* K2NaMoF6 (space group Fm-3m, No. 225): r²SCAN+U bulk modulus 48 GPa
* Na6MgCl8 (space group Fm-3m): DFT-r2SCAN bulk modulus 24 GPa
* Lu3Th (space group P63/mmc, No. 194): DFT-r2SCAN bulk modulus 47 GPa
* TlNb12As4Te12 (space group Cm): r²SCAN+rVV10 bulk modulus 81 GPa
* HfCrSi (space group Pnma, No. 62): DFT-PBEsol bulk modulus 189 GPa
* Ta8B11 (space group Imm2): DFT-r2SCAN bulk modulus 303 GPa
* Sc2Rh5ZnB2 (space group P4/mbm, No. 127): r²SCAN+rVV10 bulk modulus 212 GPa
* MgSb4Te7 (space group P-3m1, No. 164): r²SCAN+rVV10 bulk modulus 33 GPa
* Zr2Ni6Cu (space group C2/m, No. 12): DFT-r2SCAN bulk modulus 190 GPa
* BaSn3O4 (space group P-62c, No. 190): DFT-r2SCAN bulk modulus 40 GPa
* HfGeSe (space group P4/nmm): DFT-r2SCAN bulk modulus 117 GPa
* Sr2Ga2TaSbO10 (space group P2/c, No. 13): DFT-r2SCAN bulk modulus 117 GPa